DFT results

## clean Cu(111), S atom (in F3S, which has no bond to the surface; bonded to 3 F) of reacted SF6 (split into F3S (with no bond to the surface) and 3 × F (on Cu)), adsorbed at a surface density of 1.14 × 10¹⁴ per cm²
r2SCAN+rVV10 results
remark: other products may be lower
S–F bond length: 1.56 Å
height relative to the topmost heavy atom of the surface before adsorption: 2.8 Å